DFT results

Task: estimate the DFT-HSE06 result for Ra2SiO4 in Pnma.
Answer: net magnetic moment μ 0.00 μB per atom

Task: estimate the r2SCAN+rVV10 result for YRhS₃ in Pnma.
Answer: net magnetic moment μ 0.00 μB per atom

Q: What does r2SCAN+rVV10 give for Mg₂In₅Sb₇ in Imm2?
A: The net magnetic moment μ is 0.00 μB per atom.

Q: What does DFT-r2SCAN give for Sc₄CS₃ in P2/c?
A: The net magnetic moment μ is 0.00 μB per atom.

Task: estimate the DFT-r2SCAN result for HfTaN₃ in P6/mmm.
Answer: net magnetic moment μ 0.00 μB per atom

Q: What does DFT-r2SCAN give for Mg₄Ru₂O₉ in P-3c1?
A: The net magnetic moment μ is 0.00 μB per atom.

Task: estimate the DFT-r2SCAN result for KBa₅Hf₄RuTcO₁₈ in P2/m.
Answer: net magnetic moment μ 0.00 μB per atom

Q: What does DFT-r2SCAN give for ZnAl2Se4 in P-42c?
A: The net magnetic moment μ is 0.00 μB per atom.

Task: estimate the DFT-r2SCAN result for Sr3MgGeP4 in Pnma.
Answer: net magnetic moment μ 0.00 μB per atom

Q: What does r2SCAN+U give for Cu₂MnTiO₆ in P2/m?
A: The net magnetic moment μ is 0.00 μB per atom.

Q: What does DFT-r2SCAN give for Cu4TaO4 in R-3m?
A: The net magnetic moment μ is 0.00 μB per atom.

Task: estimate the r2SCAN+rVV10 result for Bi₂Ni₂S₅ in P-3 (remark: the magnetic order is undecided).
Answer: net magnetic moment μ 0.06 μB per atom